SG4 run on Au3Cu7Ga4 [P-1], neutral Au-on-Ga antisite (next to 4 Au and 6 Cu), 28-atom cell finished: density of states within about 0.4 eV of the Fermi level = 0.299 states/eV per atom
DFT-LDA run on CaTi2O4 [Cmcm], Sn(Ti), 1 out of 12 finished: density of states within about 0.4 eV of the Fermi level = 0.421 states/eV per atom
r²SCAN+D3(BJ)-ATM+SOC run on Ba3ScHf2O9 [P-3m1] finished: density of states within about 0.4 eV of the Fermi level = 0.618 states/eV per atom
HISS run on Y2Rh3GaGe4 [P-4m2] finished: density of states within about 0.4 eV of the Fermi level = 0.331 states/eV per atom
DFT (PBEsol) run on Fe13Si2 [C2/m] finished: density of states within about 0.4 eV of the Fermi level = 0.855 states/eV per atom, spin polarisation near the Fermi level = 22.29 %, largest spin moment on one atom = 2.306 μB
DFT (PBEsol) run on Ca2RhAl3 [R-3m] finished: density of states within about 0.4 eV of the Fermi level = 0.518 states/eV per atom
HSE12s+SOC run on Hf4Bi7Sb [I-42m] (remark: doubtful) finished: density of states within about 0.4 eV of the Fermi level = 0.316 states/eV per atom
DFT (PBEsol) run on Ru3Co4Ge2Si2 [P3m1], Mn substituting for Ru (7-fold site), 1 in 9 finished: density of states within about 0.4 eV of the Fermi level = 1.005 states/eV per atom, spin polarisation near the Fermi level = -5.27 %, net spin moment of the cell = 4.259 μB, largest spin moment on one atom = 1.708 μB
r2SCAN meta-GGA run on Hf2VC3 [P-3m1], N(C) (next to 3 Hf and 3 V), 1 out of 12 finished: density of states within about 0.4 eV of the Fermi level = 0.326 states/eV per atom
DFT (PBEsol) run on TaNbCu3Al3 [P4mm] finished: density of states within about 0.4 eV of the Fermi level = 0.551 states/eV per atom
HSE06 hybrid DFT run on Ba2Pd3AgSb4 [P-4m2], B(i)^0, calculated in a cell of 30 atoms finished: density of states within about 0.4 eV of the Fermi level = 0.304 states/eV per atom
HSE06 hybrid DFT run on 6R-TaSe2, Sn(Se) (site 4 of 4), 6.25% Sn doping (remark: doubtful: the cells may differ in a second way, such as a distortion that only some of them made, so their differences needn't come from the stated change) finished: density of states within about 0.4 eV of the Fermi level = 0.404 states/eV per atom